Ba4CrCuF12 (C2/m) | PBEsol+U | largest local spin magnetic moment μ_spin: 2.820 μB